Calculated properties

Task: estimate the RPBE//rev-vdW-DF2 result for Ru(C2H5)Cp(CO)2* → Ru(C2H4)Cp(CO)2* + H* on Ru(10$\bar{1}$5) with 8.9 co-adsorbed NH per nm² (1.69 nm² cell) (remark: it binds differently on the clean surface).
Answer: energy of the transition state less that on the clean surface, both relative to the gas 1.77 eV

Task: estimate the r2SCAN+rVV10//rev-vdW-DF2 result for the reaction CO$_{2}$* → CO* + O* on Mo(321) precovered with 9.0 CO per nm² (1.11 nm² cell) (remark: the same calculation in rev-vdW-DF2 missed its lab check on clean surfaces' barriers; the layer has a lower arrangement that the search missed; the barrier may be far too high, as the path may not begin at the reactant's lowest pose; the layer rearranges into a higher form than its reference, and a lower one may exist; the search may have missed a lower arrangement of the layer).
Answer: energy of the transition state less that on the clean surface, both relative to the gas 1.39 eV